Calculated properties

crystal & symmetry & method & remark & result & experiment \\
\hline
TaP (tantalum phosphide) & P$\bar{6}$m2 & PBEsol & - & atomic volume 16 Å³/atom & - \\
TiSiO$_4$ (titanium orthosilicate) & P321 & r²SCAN & doubtful & hole conductivity effective mass (directional harmonic mean) 2.319 m_e & - \\
AlBP$_2$ & P$\bar{3}$m1 & optB86b-vdW & - & electronic density of states near the Fermi level (within about 0.2 eV) 0.294 states/eV per atom & - \\
La$_4$N$_2$O$_3$ & Pnnm & MACE-MPA-0+D3(BJ) (machine-learned potential) & - & lowest zone-center optical phonon frequency (negative if imaginary) 18.45 1/cm & - \\
GaAlAsSb & R3m & HSE06@PBE & - & theoretical smallest valence-to-conduction band gap at the same k-point 0.818 eV & - \\
half-Heusler MgPtSb & F$\bar{4}$3m & PBE & - & calculated density 8.856 g cm⁻³; mean distance to the closest neighbouring atom 2.749 Å; a-axis lattice constant 6.349 Å; average Mg-site bond length (4 nearest neighbors) 2.749 Å & a = 6.263 Å (filled zincblende type) \\
Fe5Co3Ni2 & Cmmm & EAM (force field) & without LO-TO splitting & top zone-centre optical mode 297 1/cm & - \\
MgZn$_2$O$_3$ & C222 & PBE & - & energy relative to the I$\bar{4}$m2 ordering -1.764 meV per atom & - \\